vanadium aluminum carbide (V2AlC) (P63/mmc), point defect Sc(V) | optB86b-vdW on r2SCAN geometries (remark: not checked against measurements) | dissolution energy of Sc with elemental bulk Sc and V as reference states: 0.41 eV
NiAl (Pm-3m), Ir on Ni's site | RPBE on r2SCAN geometries (remark: not checked against measurements) | dissolution energy of Ir with elemental bulk Ir and Ni as reference states: -0.42 eV
Ni atom dissolved interstitially in amorphous In2O3, q = +3 e, Fermi level in mid-gap, arithmetic mean over the global-minimum sites of the cells | PBEsol on r2SCAN geometries (remark: not checked against measurements; a learned potential made the glass) | solution energy relative to bulk Ni: -1.88 eV | solution energy (atomic Ni reference): -7.34 eV
Ni2Al3 (P-3m1), point defect Mo(Ni), Δμi ≤ 0 and vacancy E_f ≥ 0 as the only bounds on the rich limits, no limits from other compounds | PBEsol on r2SCAN geometries (remark: not checked against measurements) | Mo impurity formation energy in the Ni-rich limit, referenced to bulk Mo: 3.24 eV | Mo impurity formation energy in the Al-rich limit, referenced to bulk Mo: 1.68 eV
NbSi2 (P6222), O trapped at a vacancy of Si, O next to 1 Si, including the vacancy's formation, O taken from O2 gas, removed Si referred to the pure element | r2SCAN+rVV10 on rescaled r2SCAN geometries (remark: not checked against measurements) | heat of solution without zero-point correction: 0.38 eV | ΔE_sol (with r2SCAN ZPE correction): 0.40 eV
an extra Co atom in amorphous Zr2Al2O7, charge +1, Fermi level at mid-gap, mean over cells' lowest sites | DD-PBE0 on r2SCAN geometries (remark: not checked against measurements; a learned potential made the glass) | solution energy (atomic Co reference): -3.06 eV
dinickel silicide (Ni2Si) (Pnma), bromine trapped by the silicon vacancy, Br coordination: 10 Ni, incl. E_f(V_Si) vs. elemental Si, Br source: HBr, H2 released | r2SCAN+rVV10 on rescaled r2SCAN geometries (remark: not checked against measurements) | heat of solution without zero-point correction: 4.91 eV | ΔE_sol (with r2SCAN ZPE correction): 4.91 eV
zirconium disilicide (ZrSi2) (Cmcm), point defect Fe(Zr), Δμi ≤ 0 and vacancy E_f ≥ 0 as the only bounds on the rich limits, no limits from other compounds | RPBE on r2SCAN geometries (remark: not checked against measurements; may not be converged with the cell's size) | Fe impurity formation energy in the Zr-rich limit, referenced to bulk Fe: 2.86 eV | Fe impurity formation energy in the Si-rich limit, referenced to bulk Fe: 1.20 eV
OsAl (Pm-3m), Be on Al's site | RPBE on r2SCAN geometries (remark: not checked against measurements) | dissolution energy of Be with elemental bulk Be and Al as reference states: 1.05 eV
ruthenium monosilicide (RuSi) (Pm-3m), point defect Ta(Ru) | r2SCAN meta-GGA (remark: not checked against measurements) | dissolution energy of Ta with elemental bulk Ta and Ru as reference states: 1.97 eV
purple plague (AuAl2) (Fm-3m), point defect Ag(Al), Δμi ≤ 0 and vacancy E_f ≥ 0 as the only bounds on the rich limits, no limits from other compounds | RPBE on r2SCAN geometries (remark: not checked against measurements) | Ag impurity formation energy in the Au-rich limit, referenced to bulk Ag: 0.21 eV | Ag impurity formation energy in the Al-rich limit, referenced to bulk Ag: 0.83 eV
W atom dissolved interstitially in amorphous HfO2, q = +5 e, Fermi level in mid-gap, arithmetic mean over the global-minimum sites of the cells | r2SCAN meta-GGA (remark: not checked against measurements; a learned potential made the glass) | solution energy relative to bulk W: 1.32 eV | solution energy (atomic W reference): -6.60 eV